Computed values

compound & system & functional & remark & molecular desorption activation energy from the local Arrhenius slope at 400 °C [eV] & log10 k$_{des}$ (k$_{des}$ in s⁻¹) for desorption of the intact molecule at 250 °C & log10 k$_{des}$ (k$_{des}$ in s⁻¹) for desorption of the intact molecule at 400 °C & log10 k$_{des}$ (k$_{des}$ in s⁻¹) for desorption of the intact molecule at 550 °C \\
\hline
non-crystalline SiO$_2$ with 4.1 surface OH groups per square nanometer & MoO2Br2 adsorbed on a full inhibitor layer of acetic acid (bound by AcOH + OH* → C2H3O2* + H2O; 3.4 per nm²), less one molecule per cell,, 1.45 nm² surface unit cell & transition-state theory on optB88-vdW//r2SCAN+rVV10 & not checked against measurements; one patch of a glass that a learned potential made; the slab has a lower form; with estimated vibrations & 0.85 & 9.5 & 11.4 & 12.5 \\